ZnTi4N3 in P63/mmc
functional: hybrid DFT (HSE06)
calculated band gap: 0.00 eV

delafossite YCuO2 in R-3m
functional: hybrid DFT (HSE06)
calculated band gap: 3.92 eV
measured: YCuO2 (phase not stated): optical gap = 3.5 eV

stannous tungstate in Pnma, #62
functional: DFT (r2SCAN)
calculated band gap: 3.33 eV
measured: SnWO4 (β, cubic, P213): band gap = 2.6 eV

Ca3Al2Hf2SiO12 in I4122, #98
functional: hybrid DFT (HSE06)
calculated band gap: 6.48 eV